Formula	Space group	System	Theory	Remark	Result
SnGe4Si	Pm	-	HSE06	-	electronic DOS in a window of about ±0.4 eV centered on the Fermi energy 0.020 states/eV per atom
Ca5Bi3	P63/mcm	neutral v_Bi, 32-atom supercell	HSE06	-	electronic DOS in a window of about ±0.4 eV centered on the Fermi energy 0.253 states/eV per atom
HfZrTaSe6	-	2D form	BLYP	-	electronic DOS in a window of about ±0.4 eV centered on the Fermi energy 0.405 states/eV per atom
Hf2Co3Si4	P21/c	neutral v_Hf, 36-atom supercell	PBEsol	-	electronic DOS in a window of about ±0.4 eV centered on the Fermi energy 0.529 states/eV per atom
BaLaO	P4/nmm	-	HSE06	-	electronic DOS in a window of about ±0.4 eV centered on the Fermi energy 0.873 states/eV per atom
Sr2IrNi	R3m	Ru substituting for Ir, 1 in 7	vdW-DF-C09	-	electronic DOS in a window of about ±0.4 eV centered on the Fermi energy 1.122 states/eV per atom; spin polarization around the Fermi energy -10.95 %; total magnetization of the cell 2.319 μ_B; largest atomic spin magnetic moment 0.707 μ_B
Si4CGe3	P-4m2	P substituting for Ge (site 1 of 2), 1 in 12	r2SCAN+SOC	-	electronic DOS in a window of about ±0.4 eV centered on the Fermi energy 0.134 states/eV per atom
HfTiCr4	F-43m	neutral Cr_Hf, 24-atom supercell	SCAN+rVV10	-	electronic DOS in a window of about ±0.4 eV centered on the Fermi energy 0.718 states/eV per atom
RuNiSi	P3m1	Co_Ni (next to 3 Ni, 6 Ru and 5 Si), 1 out of 12	PBEsol	-	electronic DOS in a window of about ±0.4 eV centered on the Fermi energy 0.613 states/eV per atom
La2Pd6BSn	C2/m	neutral Kr_i, 30-atom supercell	HSE06	-	electronic DOS in a window of about ±0.4 eV centered on the Fermi energy 0.358 states/eV per atom
Mg3IrZn8	P3m1	Ag_Mg (next to 4 Mg and 12 Zn), 1 out of 9	PBEsol	-	electronic DOS in a window of about ±0.4 eV centered on the Fermi energy 0.241 states/eV per atom
Nb2CSi	P63/mmc	-	MGGAC	-	electronic DOS in a window of about ±0.4 eV centered on the Fermi energy 0.348 states/eV per atom
L12 titanium trialuminide	Pm-3m	Ni_Ti, x_Ni = 25%	PBEsol	-	electronic DOS in a window of about ±0.4 eV centered on the Fermi energy 0.447 states/eV per atom
Hf2In4Ga	P4/mbm	-	OFR2	-	electronic DOS in a window of about ±0.4 eV centered on the Fermi energy 0.478 states/eV per atom
Ti3Zn2Ga	C2/m	-	r2SCAN	-	electronic DOS in a window of about ±0.4 eV centered on the Fermi energy 0.836 states/eV per atom
Ca5Cu2Cd	Fmmm	Li substituting for Cd, 1 in 4	HSE06	-	electronic DOS in a window of about ±0.4 eV centered on the Fermi energy 0.573 states/eV per atom
Sc3PtGa5	P-62m	neutral v_Sc, 27-atom supercell	r2SCAN	-	electronic DOS in a window of about ±0.4 eV centered on the Fermi energy 0.322 states/eV per atom
AmAs	Fm-3m	-	rVV10	-	electronic DOS in a window of about ±0.4 eV centered on the Fermi energy 2.488 states/eV per atom; spin polarization around the Fermi energy 91.62 %; largest atomic spin magnetic moment 5.975 μ_B
Hf4MoPd3	P4/mmm	-	r2SCAN+SOC	-	electronic DOS in a window of about ±0.4 eV centered on the Fermi energy 0.816 states/eV per atom
IrAl3	P63/mmc	Hf_Ir, x_Hf = 5.56%	r2SCAN	-	electronic DOS in a window of about ±0.4 eV centered on the Fermi energy 0.166 states/eV per atom
La5Ir2Sb	Fmmm	neutral Sb vacancy, 32-atom cell	r2SCAN+D3(BJ)-ATM	-	electronic DOS in a window of about ±0.4 eV centered on the Fermi energy 0.875 states/eV per atom
Sr2MgPd4Si3	P-4m2	neutral Si_i, 40-atom supercell	r2SCAN+SOC	-	electronic DOS in a window of about ±0.4 eV centered on the Fermi energy 0.432 states/eV per atom
TaMoS2Se2	-	P substituting for S (next to 2 Mo and 1 Ta) in a sheet, 1 in 12	HSE06	-	electronic DOS in a window of about ±0.4 eV centered on the Fermi energy 0.277 states/eV per atom
Zr3Ru2Sn3	P-62m	-	r2SCAN	-	electronic DOS in a window of about ±0.4 eV centered on the Fermi energy 0.421 states/eV per atom
Hf4MoC3N2	R-3m	neutral v_C (next to 3 Hf and 3 Mo), 30-atom supercell	PBEsol	-	electronic DOS in a window of about ±0.4 eV centered on the Fermi energy 0.272 states/eV per atom
TaMo2B2	P4/mbm	-	LDA	-	electronic DOS in a window of about ±0.4 eV centered on the Fermi energy 0.470 states/eV per atom
NbSn2Se5S	Cm	-	r2SCAN+D3(BJ)	-	electronic DOS in a window of about ±0.4 eV centered on the Fermi energy 0.265 states/eV per atom; energy relative to the composition-weighted average of NbSn2S6 and NbSn2Se6 in their C2/m forms -4.305 meV/atom
NiAg2Cu5	Pmmm	Pt_Cu (next to 2 Ag and 10 Cu), 1 out of 20	r2SCAN	-	electronic DOS in a window of about ±0.4 eV centered on the Fermi energy 0.412 states/eV per atom
Y3Au2Ga	P4/mmm	-	HISS	-	electronic DOS in a window of about ±0.4 eV centered on the Fermi energy 0.424 states/eV per atom
Nb3S4	P63/m	C_S (6-fold site), 1 out of 16	HSEsol	-	electronic DOS in a window of about ±0.4 eV centered on the Fermi energy 0.303 states/eV per atom
Pd3Au2Mg	Cmmm	-	PBEsol	-	electronic DOS in a window of about ±0.4 eV centered on the Fermi energy 0.480 states/eV per atom
Mn23C6	Fm-3m	Ge_C, 1 out of 6	PBEsol	doubtful	electronic DOS in a window of about ±0.4 eV centered on the Fermi energy 1.127 states/eV per atom; spin polarization around the Fermi energy 5.37 %; total magnetization of the cell 9.242 μ_B; largest atomic spin magnetic moment 1.810 μ_B